Simulation summary

Task: estimate the RPBE//r2SCAN+rVV10 result for the etch step (*Ge)SiF3 + *Ge-F → *Ge + *Ge + SiF4(g) (SiF4 leaving, with a neighbour's F; once the site has reacted with 2 F2) on Si₀.₅Ge₀.₅(100)-(2×1), with one F on each dimer atom (site with one Si atom initially bonded to three F (1.56, 1.59, 1.59 Å) and one Ge (2.36 Å), 1.22 nm² surface cell) (remark: not checked against measurements; one random arrangement of the alloy).
Answer: reaction energy (to the adsorbed products, before desorption) -1.36 eV

Task: estimate the RPBE//rev-vdW-DF2 result for the decomposition of adsorbed Al(N(CH₃)₂)3I to adsorbed Al(N(CH₃)₂)3 and adsorbed I on Al₃Sc(111) terminated by both Al and Sc (remark: this method puts whole depositions too far uphill).
Answer: reaction energy (each species adsorbed separately) -0.63 eV

Q: What does r2SCAN+rVV10//rev-vdW-DF2 give for *CH₂CHCH₂ + *O → *CH₂CCH₂ + *OH on Ru(0001) (remark: not checked against measurements)?
A: The reaction energy (each species adsorbed separately) is 0.71 eV.

Q: What does r2SCAN+rVV10//rev-vdW-DF2 give for AlH(N(CH₃)₃)* → Al(N(CH₃)₃)* + H* on Mo(110) (remark: this method puts whole depositions too far uphill)?
A: The reaction energy (each species adsorbed separately) is -0.23 eV.

Task: estimate the ωB97M-V//r2SCAN+rVV10 result for the reaction O-H* + Hf(OtBu)4 → O-Hf(OtBu)3* + tBuOH (Hf(OtBu)4 = tetrakis(tert-butoxo)hafnium) at a full inhibitor layer of aniline (bound by aniline + OH* → C6H6N* + H2O; 4.2 per nm²) on amorphous HfO2 with 6.7 OH per nm² (1.19 nm² cell) (remark: not checked against measurements; a surface atom is drawn up, over an unknown barrier; one patch of a glass that a learned potential made; the separated products may be too high).
Answer: reaction energy (from the separated reactants to the separated products) 0.83 eV

Task: estimate the optB88-vdW//rev-vdW-DF2 result for CCN* → CN* + C* on Ni/Si-terminated NiSi(111) (remark: not checked against measurements; the surface itself rearranges).
Answer: reaction energy (each species adsorbed separately) 0.68 eV

Q: What does RPBE//r2SCAN+rVV10 give for the etch step (*N)2SnF2 + H2O(g) → (*N)SnF2(OH) + *NH (H2O breaking the Sn-N back bond; once the site has reacted with 1 HF; Sn in place of the reacting Si atom; the site also has a dative bond to *NH2) on β-Si₃N₄(0001) with NH₂ and NH coverages of 6.0 and 6.0 nm⁻² (supercell cross-section 1.50 nm²) (remark: not checked against measurements; other bonds change too)?
A: The reaction energy (from the separated reactants to the product, at the best site found) is -0.41 eV.

Task: estimate the optB88-vdW//r2SCAN+rVV10 result for the reaction HfCp(OMe)3 → C8H13HfO3* + H* (by C-H scission; HfCp(OMe)3 = (cyclopentadienyl)trimethoxohafnium) at a full inhibitor layer of acetylacetone (enol) (bound by Hacac → C5H7O2* + ½ H2; 2.7 per nm²), less one molecule per cell, on clean (110) surface of tungsten (simulation cell cross-section 1.48 nm²) (remark: not checked against measurements; other bonds change too).
Answer: reaction energy (from the separated reactants to the adsorbed products) -2.60 eV

Task: estimate the rev-vdW-DF2 result for the reaction N2* → 2 N* on Si-terminated TiSi(210) (axes b < c < a) (remark: not checked against measurements).
Answer: reaction energy (each species adsorbed separately) -1.74 eV

Q: What does rev-vdW-DF2//r2SCAN+rVV10 give for the reaction RuO4 → RuO3* + O* at a full inhibitor layer of aniline (bound by aniline → C6H6N* + ½ H2; 5.4 per nm²), less one molecule per cell, on clean (111) surface of copper (simulation cell cross-section 1.48 nm²) (remark: not checked against measurements)?
A: The reaction energy (from the separated reactants to the adsorbed products) is -1.29 eV.

Q: What does rev-vdW-DF2//r2SCAN+rVV10 give for the reaction Mo(NtBu)2(NMe2)2 → Mo(NtBu)2(NMe2)* + NMe2* (Mo(NtBu)2(NMe2)2 = bis(tert-butylimido)bis(dimethylamido)molybdenum) at a full inhibitor layer of trimethoxy(propyl)silane (bound by Si(nPr)(OMe)3 → SiC5H13O2* + CH3O*; 1.7 per nm²), less one molecule per cell, on bare TiN(100) (1.78 nm² cell) (remark: not checked against measurements)?
A: The reaction energy (from the separated reactants to the adsorbed products) is -0.99 eV.

Q: What does rev-vdW-DF2 give for surface decomposition of CH₃C* to CH₂C* + H* on the Si termination of NiSi₂(111) (remark: not checked against measurements)?
A: The reaction energy (each species adsorbed separately) is -0.01 eV.

Q: What does HSE06-D3(BJ)//r2SCAN+rVV10 give for the reaction O-H* + Ru(EtCp)(dmpd) → O-Ru(EtCp)* + Hdmpd (Ru(EtCp)(dmpd) = (2,4-dimethylpentadienyl)(ethylcyclopentadienyl)ruthenium) on amorphous SiO2 with 4.1 OH per nm² (1.45 nm² cell) (remark: not checked against measurements; one patch of a glass that a learned potential made; the slab has a lower form)?
A: The reaction energy (from the separated reactants to the adsorbed products) is -0.90 eV, the reaction energy (from the separated reactants to the separated products) is 0.80 eV, the reaction energy (from the separated reactants to the separated products, with the surface annealed) is 0.65 eV and the desorption energy of the gaseous product is 1.70 eV.

Q: What does r2SCAN+rVV10//rev-vdW-DF2 give for the decomposition of surface-bound CH₂NH to surface-bound CH₂N and hydrogen adatom on Ir(111) (remark: not checked against measurements)?
A: The reaction energy (each species adsorbed separately) is -0.07 eV.

Task: estimate the rev-vdW-DF2 result for the reaction Mo(Cp)* → Mo(cyclo[CCHCHCHCH])* + H* on Mo/N-terminated β-Mo2N(001) (remark: this method puts whole depositions too far uphill).
Answer: reaction energy (each species adsorbed separately) -0.02 eV

Q: What does optB88-vdW//rev-vdW-DF2 give for the reaction TaH(Cp)* → TaH* + (Cp)* on Si-terminated TaSi2(10-12) (remark: this method puts whole depositions too far uphill; the surface itself rearranges)?
A: The reaction energy (each species adsorbed separately) is 2.32 eV.

Task: estimate the HSE06-D3(BJ)//r2SCAN+rVV10 result for the etch step (*Si)SiBr3 + *Si-Br → *Si-*Si + SiBr4(g), where the two that stay were already bonded before the step (SiBr4 leaving, with a neighbour's Br; once the site has reacted with 2 HBr) on Br-terminated Si(100)-(2×1), one Br per dimer atom (1.18 nm^2 surface supercell) (remark: r2SCAN+rVV10 missed its lab check on desorption; includes the strain of a crowded layer).
Answer: reaction energy (to the separated products) 1.07 eV and desorption energy of the gaseous product 0.83 eV

Task: estimate the r2SCAN+rVV10//rev-vdW-DF2 result for *CH₂C(O)CHCCHCH + *O → *CH₂C(O)CHCCHC + *OH on Rh(111) (remark: not checked against measurements; the slab's lower magnetic state isn't used).
Answer: reaction energy (each species adsorbed separately) 0.27 eV

Task: estimate the rev-vdW-DF2 result for C4* (star) → CCC* + C* on Mo₃Si(110) (Si-terminated) (star-C4: three bare carbon atoms around a fourth) (remark: not checked against measurements; the surface itself rearranges).
Answer: reaction energy (each species adsorbed separately) -0.35 eV

Task: estimate the r2SCAN+rVV10 result for the reaction O-H* + Ru(EtCp)(NC4H4) → O-Ru(EtCp)* + pyrrole (Ru(EtCp)(NC4H4) = (ethylcyclopentadienyl)(pyrrolyl)ruthenium) on amorphous Ta₂O₅ with 4.7×10¹⁴ OH/cm² (simulation cell cross-section 1.27 nm²) (remark: not checked against measurements; one patch of a glass that a learned potential made; the slab has a lower form).
Answer: reaction energy (from the separated reactants to the adsorbed products) -1.08 eV, reaction energy (from the separated reactants to the separated products) -0.05 eV, reaction energy (from the separated reactants to the separated products, with the surface annealed) -0.30 eV and desorption energy of the gaseous product 1.03 eV

Task: estimate the rev-vdW-DF2 result for the formation of NH₂* and C* from CNH₂* on the Ni-terminated (100) facet of δ-phase Ni₂Si (axis convention b < a < c) (remark: not checked against measurements).
Answer: reaction energy (each species adsorbed separately) -0.02 eV

Task: estimate the RPBE//rev-vdW-DF2 result for surface decomposition of AlHCl₂* to AlHCl* + Cl* on the Al termination of RuAl(100) (remark: this method puts whole depositions too far uphill).
Answer: reaction energy (each species adsorbed separately) 0.31 eV

Q: What does HSE06-D3(BJ)//r2SCAN+rVV10 give for the reaction [C2H5O]* + Ru(EtCp)2 → EtCp* + [C2H5O]Ru(EtCp) (Ru(EtCp)2 = bis(ethylcyclopentadienyl)ruthenium) at a full inhibitor layer of ethanol (bound by EtOH + OH* → C2H5O* + H2O; 4.1 per nm²), less one molecule per cell, on amorphous TiO₂ with 4.1×10¹⁴ OH/cm² (simulation cell cross-section 1.46 nm²) (remark: not checked against measurements; one patch of a glass that a learned potential made; the separated products may be too high)?
A: The reaction energy (from the separated reactants to the separated products) is 2.56 eV.

Q: What does RPBE//rev-vdW-DF2 give for the reaction SiHI2* → SiI2* + H* on Si-terminated ZrSi2(021) (axes c < a < b) (remark: not checked against measurements)?
A: The reaction energy (each species adsorbed separately) is -0.36 eV.